Computed values

Formula	Symmetry	System	Method	Remark	Isotropic component of the ¹⁷⁷Hf hyperfine tensor [MHz]	¹⁷⁷Hf anisotropic hyperfine parameter b (A∥ = a + 2b) [MHz]
monoclinic HfO2	P21/c	W on Hf's site next to a vacancy of O, charge 0, spin 1, on the O site with 4 Hf at a mean 2.20 Å, about C1 symmetry, nucleus: Hf with 7 O at 2.04 to 2.27 Å, 3.33 Å from the atom with the most spin	PBEsol on HSE06 geometries	hardly checked against measurements for such a metal; the isotropic part lacks core polarization	6.53	0.27